Computed values

single Ni adatom on freestanding monolayer graphene with a divacancy edged by 4 alternating N and O dopants, as adsorbed by r²SCAN+rVV10 (remark: the spin state depends on the k-mesh) => Hirshfeld spin moment of Ni 0.97 Bohr magnetons, net magnetic moment (spin) 1 Bohr magnetons